{"compound": "B2 MnPd", "system": "(001) in-plane biaxial strain of +1.5%, no out-of-plane cell relaxation", "method": "PBEsol", "density of states within about 0.4 eV of the Fermi level [states/eV per atom]": 0.645, "energy relative to the unstrained cell [meV/atom]": 4.355, "mean in-plane stress, positive in tension [GPa]": 3.519}
{"compound": "Pt8Ge3Si5", "space_group": "Pm", "method": "rSCAN", "remark": "doubtful: it includes the strain energy of another functional's geometry", "energy of formation [eV/atom]": -0.59}
{"compound": "monoclinic CoNiAu2Sn4", "space_group": "P2/m", "method": "r2SCAN", "volume [Å³/atom]": 19.4}
{"compound": "cubic Ba2BiTaS6", "space_group": "Fm-3m", "system": "external pressure of 2 GPa", "method": "PBEsol", "lattice constant a [Å]": 10.04, "density [g/cm³]": 5.616, "mean distance to the nearest neighbour [Å]": 2.646, "shortest distance from S to its first shell of neighbours [Å]": 2.389, "longest distance from S to its first shell of neighbours [Å]": 2.634, "change in volume [%]": -2.686}